compound & symmetry & system & functional & remark & result \\
\hline
MoP (molybdenum phosphide) & P$\bar{6}$m2 & interstitial germanium (Ge$_{i}$) diffusion & PBEsol on r2SCAN geometries & not checked against measurements & migration energy in the (001) plane 1.43 eV; migration barrier in all three dimensions 1.52 eV; solution energy at the highest saddle point, relative to bulk Ge 7.16 eV; ΔE (true interstitial − most stable form, on a host atom's site) 0.95 eV; diffusion barrier between interstitial sites, excluding paths that rest on a host atom's site 0.57 eV \\
interstitial oxygen near the GeO$_{2}$/Ge(001) heterointerface & - & 0.6 Å into the amorphous GeO2 from interface 1, bonded to 2 Ge at charge 0, bonded to 2 Ge at charge -2 & HISS & one site in one model; shallow levels aren't counted; the defect moves or rebonds away from this site & charge state of lowest formation energy over the whole Ge band gap 0.00 e \\
Al(CH3)2ClI adsorbed on Al-terminated D023-ZrAl3(110) & - & - & rev-vdW-DF2 & - & net atoms-in-molecules (AIM) charge of the adsorbate -0.86 e; ΔWF on adsorption, 1.47 nm² per adsorbate 0.12 eV; highest harmonic vibrational frequency of the adsorbate 3017 1/cm \\
Ce-substituted Pca2₁ HfO$_{2}$, 12.5% of cation sites & - & clamped to the polar phase's (001) plane at -2% biaxial strain, in its own lowest orientation, one quasi-random Hf28Ce4O64 cell & HSE06 on r2SCAN+rVV10 geometries & not checked against measurements & calculated band gap (counting any defect levels) 3.9 eV \\